DFT results

Crystal, Space group, Method, Result
TaO2Cl (tantalum dioxychloride), Cmcm, an optimally tuned hybrid with spin-orbit coupling, calculated band gap 5.20 eV
LiScPb, F-43m, r²SCAN, total magnetic moment per atom 0.00 Bohr magnetons per atom
Mg4Ni2PtO8, C2/m, r2SCAN+U, volume 9.9 Å^3/atom
K6MgSi8, Pa-3, r²SCAN, crystallographic density D_x 1.59 g/cm3; energy above the convex hull of competing phases 30 meV per atom; cohesive energy 3.05 eV atom⁻¹
K2AuSb, Cmcm, r2SCAN+rVV10, crystallographic density D_x 5.02 g/cm3; energy above the convex hull of competing phases -37 meV per atom; cohesive energy 2.70 eV atom⁻¹
BaLaNbVO6, Pccm, r²SCAN, ΔH_f -3.20 eV atom⁻¹
Cr2BF9, P4132, r2SCAN+U+rVV10, ΔH_f -2.94 eV atom⁻¹
CsAg3Se2, C2/m, HSE06, calculated smallest direct gap 0.98 eV